Simulation summary

| Compound | Symmetry | Case | Functional | Remark | Result |
|---|---|---|---|---|---|
| ordered AgCuAl₂Te₃.₇₅Se₀.₂₅ | P1 | (012)-oriented surface | DFT (r2SCAN) | - | surface energy per unit area 0.36 J/m2 |
| Bi₂S₆O₂₁ | P-1 | - | hybrid DFT (HSE06) | - | calculated energy band gap 5.95 eV |
| PrAgZnAs₂ | P3m1 | - | DFT (r2SCAN) | - | E_f -0.76 eV atom⁻¹ |
| BaEuN2 | C2/m | - | r²SCAN+rVV10 | - | V/N 21.4 Å^3/atom |
| BaNiGe | Pnma | interstitial C | DFT (r2SCAN) | with the framework broken | C–host binding energy for a single guest atom -1.70 eV |
| Sc₅Se₈ | C2/m | - | r²SCAN+rVV10 | - | net magnetization 0.00 Bohr magnetons per atom |
| Sc₃Si | P4₂/n | (100)-oriented surface | DFT (r2SCAN) | - | surface energy per unit area 1.36 J/m2 |
| MnFe₁₄Ga | Cmmm | - | DFT (r2SCAN) | - | net magnetization 2.48 Bohr magnetons per atom |
| SiTeS | P2₁/c | (100)-oriented surface | DFT (r2SCAN) | - | surface energy per unit area 0.03 J/m2 |
| Sr₄Al₆O₁₂Te | I-43m | - | DFT (r2SCAN) | - | E_f -3.23 eV atom⁻¹ |
| beta-P₄S₅ | - | (10-4)-oriented surface | r²SCAN+rVV10 | - | surface energy per unit area 0.18 J/m2 |
| FeCu3Al6 | P3m1 | - | DFT (r2SCAN) | - | D_calc 4.72 g/cm³; E_hull (compound itself excluded from the hull) 19 meV atom⁻¹; cohesive energy (E_coh) 4.02 eV atom⁻¹; Fermi-level density of states 0.25 per eV per atom |